Simulation summary

ωB97X-D3(BJ) run on gaseous NbF5(NHMe2)⁺, doublet, in loosely held pieces, cation of: (dimethylamine)pentafluoroniobium finished: Hirshfeld charge of the niobium atom = 1.20 e, lowest Hirshfeld partial charge on any F atom = -0.27 e, most positive fluorine Hirshfeld atomic charge = -0.19 e, Hirshfeld spin population ρ_spin(Nb) = 0.00, spin population (Hirshfeld) of each fluorine atom = 0.00